{"formula": "H_i at the SiO2/GaN interface for both polarities of GaN", "case": "depth 1.8 Å in amorphous SiO2 from interface 1 (Ga-polar (0001) GaN/a-SiO2), q = +1: bonded to 1 O, q = -1: bonded to 1 Si", "xc": "TASK", "remark": "one site in one model; a metastable level in HSE06; includes a wider rearrangement of the stack; the H stays a proton, with its electrons on the stack's own atoms; the same calculation in HSE06 missed its lab check", "0/-1 trap level above the GaN valence band edge [eV]": 0.90}
{"formula": "AlN", "sg": "P63mc", "case": "ordered alloy with Te on 1 of 8 N sites, wurtzite structure, neutral Al8N7Te cell of symmetry P3m1, in tension along [0001], other stresses relaxed", "xc": "r2SCAN", "μ_tot (per 16-atom cell, 8.8% tensile strain) [Bohr magnetons]": 1}
{"formula": "amorphous oxide with a metal composition of In:Ga:Zn = 2:3:1", "case": "Ga atom (neighbours O at 1.87, 1.87 and 1.88 Å; H at 1.58 Å; nearest metal Ga at 3.04 Å; 1.58 Å from the defect) at an O vacancy holding one H (charge +1; as H on metal; the missing O was bonded to 2 Ga and 1 Zn; nearest metals Ga at 1.7 Å, Zn at 2.2 Å, Ga at 2.2 Å, Zn at 2.8 Å and Ga at 3.2 Å)", "xc": "r2SCAN", "remark": "such values missed their lab check; a learned potential made the glass; includes a lasting rearrangement of the glass", "⁷¹Ga quadrupolar coupling constant C_Q [MHz]": 18.6, "quadrupolar asymmetry": 0.78}
{"formula": "reaction Mo((CH3)3CN)2Cl2* → Mo((CH3)3CN)2Cl* + Cl* on Mo(110) precovered with 6.8 Cl per nm²", "case": "cell cross-section 1.75 nm^2", "xc": "RPBE//rev-vdW-DF2", "remark": "an earlier saddle may be higher; the clean surface's value is doubtful", "E_TS(covered) − E_TS(clean), both relative to the gas phase [eV]": 3.73}
{"formula": "3C-SiC", "sg": "F-43m", "case": "Cu on Si's site, 3C polytype, charge -2, spin 1/2, about C1 symmetry, nucleus: C with 3 Si at 1.81 to 1.83 Å and 1 Cu at 2.02 Å, 2.02 Å from the atom with the most spin", "xc": "r²SCAN on HSE06 geometries", "atomic spin population (Voronoi partitioning) [electrons]": 0.122}
{"formula": "W", "sg": "Pm-3n", "case": "A15 structure, in shear on (011) along [100], other stresses relaxed", "xc": "RPBE", "true shear stress at a shear strain of 21% [GPa]": 18.1, "true shear stress at a shear strain of 24.5% [GPa]": 19.1, "true shear stress at a shear strain of 28% [GPa]": 18.8, "true shear stress at a shear strain of 31.5% [GPa]": 18.4}
{"formula": "Th diffusion along the Σ11 (113)[1-10] symmetric tilt grain boundary in fcc Ir", "xc": "PBEsol", "remark": "the same calculation in r2SCAN missed its lab check", "sum of migration energy along [1-10] and any defect formation energy [eV]": 4.34, "sum of migration energy along [33-2] and any defect formation energy [eV]": 4.86, "minimum activation energy over directions, referenced to bulk diffusion [eV]": 0.96, "Q_gb,min − Q_bulk + E_seg [eV]": -1.64}
{"formula": "freestanding (-111)-oriented monoclinic ZrO2 (P21/c) thin film with a thickness of 6 cation layers", "case": "with 2 H2O taken up on each face, doped with 1 Ti for Zr per 44 Å² cell, dopants in the middle layers", "xc": "LDA on r²SCAN+rVV10 geometries", "remark": "not checked against measurements; sensitive to the arrangement of H", "unsigned change in vacuum-level step relative to the undoped film [eV]": 0.07}